First-principles data

We ran r2SCAN meta-GGA on the monoclinic Sr₂CuP₂O₈ (001) surface [C2/m] (18.8-Å-thick slab) (remark: not the ground state) and found that its E_surf is 0.43 J m⁻².
We ran EAM (force field) on the tetragonal TaMo (110) surface [P4mm] (4.5-Å-thick slab) and found that its E_surf is 2.09 J m⁻².
We ran PET-OMAD-S (machine-learned potential) on the (110) surface of Zr2Zn3 [Fdd2] (7.7 Å film) and found that its E_surf is 1.79 J m⁻².
When the tetragonal FePt₃ (100) surface [I4/mmm] (5.8-Å-thick slab) is calculated with DFT (PBEsol), the E_surf is 2.35 J m⁻².
When the rhombohedral Ti₃MoC₄ (112̄0) surface [R3̄m] (6.1-Å-thick slab) is calculated with r2SCAN meta-GGA, the E_surf is 3.41 J m⁻².
We ran r²SCAN+D3(BJ)-ATM+SOC on the orthorhombic CsHg₂InSe₄ (100) surface [I222] (13.7-Å-thick slab) (remark: doubtful: it includes the strain energy of another functional's geometry) and found that its E_surf is 0.39 J m⁻².
We ran r2SCAN meta-GGA on the orthorhombic CaRhSn₂ (001) surface [Cmcm] (14.9-Å-thick slab) and found that its E_surf is 0.94 J m⁻².
When the (110) surface of Ti2FeCoSb2 [I-42d] (6.2 Å film) is calculated with WC (remark: doubtful: it includes the strain energy of another functional's geometry), the E_surf is 1.91 J m⁻².
We ran r²SCAN+rVV10 on the monoclinic PtNi₂ (100) surface [C2/m] (15.4-Å-thick slab) (remark: doubtful: it includes the strain energy of another functional's geometry) and found that its E_surf is 2.55 J m⁻².
When the (10-10) surface of SrIn5 [P6/mmm] (13.4 Å film) is calculated with HSEsol (remark: doubtful: it includes the strain energy of another functional's geometry), the E_surf is 0.80 J m⁻².
When the rhombohedral Mg₃Bi₂ (0001) surface [R3̄c] (11.5-Å-thick slab) is calculated with r2SCAN meta-GGA, the E_surf is 0.41 J m⁻².
We ran HISS+SOC on the tetragonal Ta₂VMo₃ (110) surface [P4/mmm] (8.9-Å-thick slab) (remark: doubtful: it includes the strain energy of another functional's geometry) and found that its E_surf is 3.05 J m⁻².
When the monoclinic CrCo₅ (010) surface [Cm] (4.9-Å-thick slab) is calculated with DFT (PBEsol), the E_surf is 3.17 J m⁻².
We ran DFT (PBEsol) on the hexagonal CaMg₃ (101̄0) surface [P6₃/mmc] (11.7-Å-thick slab) and found that its E_surf is 0.64 J m⁻².
We ran TM on the trigonal Ra₂SrPo₃ (101̄0) surface [P3̄m1] (17.4-Å-thick slab) (remark: doubtful: it includes the strain energy of another functional's geometry) and found that its E_surf is 0.67 J m⁻².
We ran PBEsol+D3 on the tetragonal ordered ZnS₀.₈Te₀.₂ (100) surface [I4̄] (8.7-Å-thick slab) (remark: doubtful: it includes the strain energy of another functional's geometry) and found that its E_surf is 1.22 J m⁻².
We ran WC on the orthorhombic Ca₃Cu₂O₅ (010) surface [Immm] (7.6-Å-thick slab) (remark: doubtful: it includes the strain energy of another functional's geometry) and found that its E_surf is 1.35 J m⁻².
When the (110) surface of Mn2ZnGa [Fm-3m] (8.3 Å film) is calculated with DFT (PBEsol) (remark: doubtful: this method may have relaxed the cell to another structure than the given one), the E_surf is 1.68 J m⁻².
When the (001) surface of NaMnSi2O6 [C2/c] (10.4 Å film) is calculated with DFT (PBEsol), the E_surf is 1.17 J m⁻².
We ran optPBE-vdW on the hexagonal Ir (0001) surface [P6₃/mmc] (4.4-Å-thick slab) (remark: doubtful: it includes the strain energy of another functional's geometry) and found that its E_surf is 2.34 J m⁻².
We ran PET-OMat-S (machine-learned potential) on the tetragonal Hf₂TaNi (110) surface [P4/mmm] (13.2-Å-thick slab) and found that its E_surf is 1.69 J m⁻².
We ran DFT (PBEsol) on the D019 WIr₃ (101̄1) surface [P6₃/mmc] (9.7-Å-thick slab) and found that its E_surf is 3.68 J m⁻².
We ran HSE06 hybrid DFT on the (010) surface of lithium azide (LiN3) [C2/m] (9.9 Å film) and found that its E_surf is 0.15 J m⁻².
When the monoclinic Sc₆Sb₅Te (010) surface [C2/m] (12.3-Å-thick slab) is calculated with DFT (PBEsol), the E_surf is 1.23 J m⁻².
We ran r²SCAN+SOC on the tetragonal HfNbSn (100) surface [I4/mmm] (8.0-Å-thick slab) (remark: doubtful: it includes the strain energy of another functional's geometry) and found that its E_surf is 2.06 J m⁻².
When the tetragonal LaRhPdGa₂ (100) surface [P4/nmm] (6.5-Å-thick slab) is calculated with vdW-DF3-opt2 (remark: doubtful: it includes the strain energy of another functional's geometry), the E_surf is 1.39 J m⁻².
When the tetragonal Ag₂TeI₄ (100) surface [I4/m] (12.0-Å-thick slab) is calculated with r2SCAN meta-GGA, the E_surf is 0.21 J m⁻².
We ran vdW-DF3-opt2 on the orthorhombic Hf₂TiNi₂ (001) surface [Immm] (12.6-Å-thick slab) (remark: doubtful: it includes the strain energy of another functional's geometry) and found that its E_surf is 2.38 J m⁻².
We ran r2SCAN meta-GGA on the (100) surface of BaZnIn3 [I4mm] (9.4 Å film) and found that its E_surf is 0.70 J m⁻².
We ran MS0 on the tetragonal KAg₂PSe₄ (100) surface [I4̄2m] (3.4-Å-thick slab) (remark: doubtful: it includes the strain energy of another functional's geometry) and found that its E_surf is 0.15 J m⁻².
We ran MACE-MPA-0 (machine-learned potential) on the (001) surface of HfCo4Ge6 [I-42m] (12.8 Å film) and found that its E_surf is 1.31 J m⁻².
We ran LDA+SOC on the tetragonal Fe₅Al₄Si (101) surface [P4/mmm] (5.5-Å-thick slab) (remark: doubtful: it includes the strain energy of another functional's geometry) and found that its E_surf is 2.91 J m⁻².